Compound; Case; Theory; Remark; Result
RuCl4* + B* → RuCl3* + BCl* on Ru(0001); -; harmonic transition-state theory on optB88-vdW//rev-vdW-DF2; "the same calculation in rev-vdW-DF2 missed its lab check on barriers; the saddle is only one stage's, and another may be higher; DFT didn't follow the whole path"; "log10 of the forward rate constant in site⁻¹ s⁻¹ at 200 °C and unit coverages 6.0; log10 of the forward rate constant in site⁻¹ s⁻¹ at 300 °C and unit coverages 7.2; log10 of the forward rate constant in site⁻¹ s⁻¹ at 400 °C and unit coverages 8.0; 300 °C reverse rate constant per site at unit coverages, log10(k/s⁻¹) 7.3"
reaction AlCpI* → Al(Cp)* + I* on Al/Ni-terminated NiAl(110); -; harmonic transition-state theory on RPBE//rev-vdW-DF2; no saddle was found on the path; "base-10 logarithm of the forward reaction rate constant in s⁻¹ at 200 °C 13.0; base-10 logarithm of the forward reaction rate constant in s⁻¹ at 300 °C 13.0; base-10 logarithm of the forward reaction rate constant in s⁻¹ at 400 °C 13.1; 300 °C reverse rate constant per site at unit coverages, log10(k/s⁻¹) 7.9"
MoH(CO)* → MoH* + CO* on Mo(110); -; harmonic transition-state theory on rev-vdW-DF2; this method missed its lab check on barriers; "base-10 logarithm of the forward reaction rate constant in s⁻¹ at 200 °C 6.5; base-10 logarithm of the forward reaction rate constant in s⁻¹ at 300 °C 7.7; base-10 logarithm of the forward reaction rate constant in s⁻¹ at 400 °C 8.6; 300 °C reverse rate constant per site at unit coverages, log10(k/s⁻¹) 11.6"
the reaction CH3CH* → CH2CH* + H* on Si-terminated C49-TiSi2(021) (axes a < c < b); -; harmonic transition-state theory on rev-vdW-DF2; this method missed its lab check on barriers; "base-10 logarithm of the forward reaction rate constant in s⁻¹ at 200 °C 7.6; base-10 logarithm of the forward reaction rate constant in s⁻¹ at 300 °C 8.4; base-10 logarithm of the forward reaction rate constant in s⁻¹ at 400 °C 9.0; 300 °C reverse rate constant per site at unit coverages, log10(k/s⁻¹) 6.5"
RhH(PF3)2(a) → Rh(PF3)2(a) + H(a) on the Rh(111) facet; -; harmonic transition-state theory on optB88-vdW//rev-vdW-DF2; "the same calculation in rev-vdW-DF2 missed its lab check on barriers; a bond is so stretched that an adsorbate may be little more than its pieces; a ligand is bound by another atom than usual"; "base-10 logarithm of the forward reaction rate constant in s⁻¹ at 200 °C 11.7; base-10 logarithm of the forward reaction rate constant in s⁻¹ at 300 °C 11.9; base-10 logarithm of the forward reaction rate constant in s⁻¹ at 400 °C 12.1"
dissociation of adsorbed CH3CCH3 into adsorbed CH3CCH2 and H on the Ni/Si-terminated NiSi(111) surface; -; harmonic transition-state theory on optB88-vdW//rev-vdW-DF2; the same calculation in rev-vdW-DF2 missed its lab check on barriers; "base-10 logarithm of the forward reaction rate constant in s⁻¹ at 200 °C 5.4; base-10 logarithm of the forward reaction rate constant in s⁻¹ at 300 °C 6.8; base-10 logarithm of the forward reaction rate constant in s⁻¹ at 400 °C 7.9; 300 °C reverse rate constant per site at unit coverages, log10(k/s⁻¹) -2.0"
TaNI3* + H* → TaNI2* + HI* on the N-terminated ε-TaN(10-11) surface; -; harmonic transition-state theory on rev-vdW-DF2; "this method missed its lab check on barriers; the barrier may be too low, as DFT didn't follow the whole path; the saddle is mainly another motion than the bond's breaking"; "log10 of the forward rate constant in site⁻¹ s⁻¹ at 200 °C and unit coverages -13.9; log10 of the forward rate constant in site⁻¹ s⁻¹ at 300 °C and unit coverages -9.0; log10 of the forward rate constant in site⁻¹ s⁻¹ at 400 °C and unit coverages -5.6; 300 °C reverse rate constant per site at unit coverages, log10(k/s⁻¹) 6.2"
CH2N(a) → CH2(a) + N(a) on the Co(0001) facet; -; harmonic transition-state theory on rev-vdW-DF2; this method missed its lab check on barriers; "base-10 logarithm of the forward reaction rate constant in s⁻¹ at 200 °C -0.4; base-10 logarithm of the forward reaction rate constant in s⁻¹ at 300 °C 2.0; base-10 logarithm of the forward reaction rate constant in s⁻¹ at 400 °C 3.6; 300 °C reverse rate constant per site at unit coverages, log10(k/s⁻¹) 2.2"
SiCl4(a) → SiCl3(a) + Cl(a) on the Cu(111) facet; -; harmonic transition-state theory on rev-vdW-DF2; this method missed its lab check on barriers; "base-10 logarithm of the forward reaction rate constant in s⁻¹ at 200 °C 4.7; base-10 logarithm of the forward reaction rate constant in s⁻¹ at 300 °C 6.1; base-10 logarithm of the forward reaction rate constant in s⁻¹ at 400 °C 7.2; 300 °C reverse rate constant per site at unit coverages, log10(k/s⁻¹) -0.4; log10 of the probability of reaction per surface impingement from the gas at 300 °C -6.5"
reaction TiCpCl* → Ti(Cp)* + Cl* on N/Ti-terminated TiN(100); -; harmonic transition-state theory on rev-vdW-DF2; this method missed its lab check on barriers; "base-10 logarithm of the forward reaction rate constant in s⁻¹ at 200 °C -2.5; base-10 logarithm of the forward reaction rate constant in s⁻¹ at 300 °C 0.2; base-10 logarithm of the forward reaction rate constant in s⁻¹ at 400 °C 2.2; 300 °C reverse rate constant per site at unit coverages, log10(k/s⁻¹) 10.6"
dissociation step *CHCHCHC → *CHCHC + *CH on the (100) facet of CoSi terminated by both Co and Si; -; harmonic transition-state theory on RPBE//rev-vdW-DF2; -; "base-10 logarithm of the forward reaction rate constant in s⁻¹ at 200 °C -1.4; base-10 logarithm of the forward reaction rate constant in s⁻¹ at 300 °C 1.2; base-10 logarithm of the forward reaction rate constant in s⁻¹ at 400 °C 3.1; 300 °C reverse rate constant per site at unit coverages, log10(k/s⁻¹) 4.7"
SiCl4(ads) → SiCl3(ads) + Cl(ads) on MoSi2(112) (tetragonal, Si termination, N precoverage 7.3 nm⁻²); 1.24 nm² cell; harmonic transition-state theory on RPBE//rev-vdW-DF2; "the surface itself rearranges; the layer has a lower arrangement that the search missed; may include a further rebuilding of the surface; the reactant is unbound in this method, so this means little"; "base-10 logarithm of the forward reaction rate constant in s⁻¹ at 200 °C 1.2; base-10 logarithm of the forward reaction rate constant in s⁻¹ at 300 °C 3.2; base-10 logarithm of the forward reaction rate constant in s⁻¹ at 400 °C 4.5"
NO* → N* + O* on Si-terminated NiSi2(111); -; harmonic transition-state theory on RPBE//rev-vdW-DF2; the surface itself rearranges; "base-10 logarithm of the forward reaction rate constant in s⁻¹ at 200 °C 9.8; base-10 logarithm of the forward reaction rate constant in s⁻¹ at 300 °C 10.5; base-10 logarithm of the forward reaction rate constant in s⁻¹ at 400 °C 11.0"
elementary step HCHO* → HCO* + H* on the Si-terminated (011) surface of PtSi (axes b < a < c); -; harmonic transition-state theory on RPBE//rev-vdW-DF2; -; "base-10 logarithm of the forward reaction rate constant in s⁻¹ at 200 °C -2.1; base-10 logarithm of the forward reaction rate constant in s⁻¹ at 300 °C 0.5; base-10 logarithm of the forward reaction rate constant in s⁻¹ at 400 °C 2.4; 300 °C reverse rate constant per site at unit coverages, log10(k/s⁻¹) 4.9; log10 of the probability of reaction per surface impingement from the gas at 300 °C -4.3"
conversion of adsorbed AlH2 and adsorbed CuI into adsorbed AlH2I and adsorbed Cu on Al-terminated θ-CuAl2(001); -; harmonic transition-state theory on rev-vdW-DF2; "this method missed its lab check on barriers; the surface itself rearranges"; "log10 of the forward rate constant in site⁻¹ s⁻¹ at 200 °C and unit coverages 6.8; log10 of the forward rate constant in site⁻¹ s⁻¹ at 300 °C and unit coverages 7.7; log10 of the forward rate constant in site⁻¹ s⁻¹ at 400 °C and unit coverages 8.4; 300 °C reverse rate constant per site at unit coverages, log10(k/s⁻¹) 10.6"
decomposition of adsorbed Al(N(CH3)2)3F to adsorbed Al(N(CH3)2)3 and adsorbed F on RhAl(110) terminated by both Al and Rh; -; harmonic transition-state theory on RPBE//rev-vdW-DF2; -; "base-10 logarithm of the forward reaction rate constant in s⁻¹ at 200 °C 8.2; base-10 logarithm of the forward reaction rate constant in s⁻¹ at 300 °C 9.2; base-10 logarithm of the forward reaction rate constant in s⁻¹ at 400 °C 9.9; 300 °C reverse rate constant per site at unit coverages, log10(k/s⁻¹) 5.0"
cyclo[CH(SiH2)CHCHCHCH]* + * → cyclo[CH(SiH)CHCHCHCH]* + H* on CoSi2(110) (Co/Si-terminated); -; harmonic transition-state theory on optB88-vdW//rev-vdW-DF2; "the same calculation in rev-vdW-DF2 missed its lab check on barriers; the saddle has no imaginary mode on a rigid slab"; "base-10 logarithm of the forward reaction rate constant in s⁻¹ at 200 °C 9.4; base-10 logarithm of the forward reaction rate constant in s⁻¹ at 300 °C 10.0; base-10 logarithm of the forward reaction rate constant in s⁻¹ at 400 °C 10.5; 300 °C reverse rate constant per site at unit coverages, log10(k/s⁻¹) 12.5"
the reaction TaCp(CO)4* → Ta(cyclo[CCHCHCHCH])(CO)4* + H* on Si-terminated TaSi2(10-12); -; harmonic transition-state theory on rev-vdW-DF2; "this method missed its lab check on barriers; the surface itself rearranges"; "base-10 logarithm of the forward reaction rate constant in s⁻¹ at 200 °C 4.6; base-10 logarithm of the forward reaction rate constant in s⁻¹ at 300 °C 6.2; base-10 logarithm of the forward reaction rate constant in s⁻¹ at 400 °C 7.2; 300 °C reverse rate constant per site at unit coverages, log10(k/s⁻¹) 1.8; log10 of the probability of reaction per surface impingement from the gas at 300 °C -3.5"
dissociation step *COH → *OH + *C on the (110) facet of IrAl terminated by both Al and Ir; -; harmonic transition-state theory on RPBE//rev-vdW-DF2; -; "base-10 logarithm of the forward reaction rate constant in s⁻¹ at 200 °C 1.6; base-10 logarithm of the forward reaction rate constant in s⁻¹ at 300 °C 3.6; base-10 logarithm of the forward reaction rate constant in s⁻¹ at 400 °C 4.9; 300 °C reverse rate constant per site at unit coverages, log10(k/s⁻¹) 11.0"
elementary step SiCl3* + * → SiCl2* + Cl* on Mo3Si(110) with Si termination; -; harmonic transition-state theory on RPBE//rev-vdW-DF2; -; "base-10 logarithm of the forward reaction rate constant in s⁻¹ at 200 °C 8.3; base-10 logarithm of the forward reaction rate constant in s⁻¹ at 300 °C 9.1; base-10 logarithm of the forward reaction rate constant in s⁻¹ at 400 °C 9.7; 300 °C reverse rate constant per site at unit coverages, log10(k/s⁻¹) 10.4"
the reaction IrO(Cp)* → IrO* + (Cp)* on Ir(111); -; harmonic transition-state theory on rev-vdW-DF2; this method missed its lab check on barriers; "base-10 logarithm of the forward reaction rate constant in s⁻¹ at 200 °C 7.6; base-10 logarithm of the forward reaction rate constant in s⁻¹ at 300 °C 8.5; base-10 logarithm of the forward reaction rate constant in s⁻¹ at 400 °C 9.2; 300 °C reverse rate constant per site at unit coverages, log10(k/s⁻¹) 3.0"
reaction ScCp2Cl* → ScCp2* + Cl* on Al/Sc-terminated Al3Sc(111); -; harmonic transition-state theory on r2SCAN+rVV10//rev-vdW-DF2; the same calculation in rev-vdW-DF2 missed its lab check on barriers; "base-10 logarithm of the forward reaction rate constant in s⁻¹ at 200 °C 9.9; base-10 logarithm of the forward reaction rate constant in s⁻¹ at 300 °C 10.4; base-10 logarithm of the forward reaction rate constant in s⁻¹ at 400 °C 10.7; 300 °C reverse rate constant per site at unit coverages, log10(k/s⁻¹) 10.3; log10 of the probability of reaction per surface impingement from the gas at 300 °C 0.0"
reaction of adsorbed Al(CH3)3 with adsorbed TiBr4 to give adsorbed Al(CH3)3Br and adsorbed TiBr3 on Al-terminated γ-TiAl(110); -; harmonic transition-state theory on RPBE//rev-vdW-DF2; "may include the slab's own magnetism; the path may rise further; a much lower path may exist; only an estimate, as no saddle converged"; "log10 of the forward rate constant in site⁻¹ s⁻¹ at 200 °C and unit coverages -16.3; log10 of the forward rate constant in site⁻¹ s⁻¹ at 300 °C and unit coverages -11.3; log10 of the forward rate constant in site⁻¹ s⁻¹ at 400 °C and unit coverages -7.8; 300 °C reverse rate constant per site at unit coverages, log10(k/s⁻¹) -11.7"
the reaction Mo(HF)NF2* → MoNF2* + HF* on Mo/N-terminated β-Mo2N(001); -; harmonic transition-state theory on rev-vdW-DF2; this method missed its lab check on barriers; "base-10 logarithm of the forward reaction rate constant in s⁻¹ at 200 °C 9.2; base-10 logarithm of the forward reaction rate constant in s⁻¹ at 300 °C 9.9; base-10 logarithm of the forward reaction rate constant in s⁻¹ at 400 °C 10.4"